Simulation summary

Calculations on the reaction Ge2H6 → GeH3* + GeH3* on a-HfO₂ (6.7 OH/nm²) (at a gas pressure of 10 Pa, in a 1.19 nm² simulation cell) with transition-state theory on ωB97M-V//r²SCAN+rVV10 (remark: r2SCAN+rVV10 missed its lab check on sticking probabilities; a lower path may exist; one patch of a glass that a learned potential made; the product can fall back, so it assumes a further step that takes 1 s; with estimated vibrations) yield a log10 of the net turnover frequency in s⁻¹ at 150 °C, neglecting competing reactions of -12.8, a log10 of the net turnover frequency in s⁻¹ at 250 °C, neglecting competing reactions of -12.9, a log10 of the net turnover frequency in s⁻¹ at 350 °C, neglecting competing reactions of -12.9 and a log10 of the net turnover frequency in s⁻¹ at 450 °C, neglecting competing reactions of -12.9.

With rev-vdW-DF2//r²SCAN+rVV10, we obtain for the reaction C2H5S* + H2 → EtSH + H* at a full inhibitor layer of ethanethiol (bound by EtSH → C2H5S* + ½ H2; 5.0 per nm²) on bare TiN(100) surface (1.78 nm² surface unit cell) (remark: r2SCAN+rVV10 missed its lab check on layers' densities and losses; from a constrained structure, not a true saddle) an energy barrier with respect to the adsorbed state of 0.87 eV and a transition-state energy relative to the separated reactants of 0.86 eV.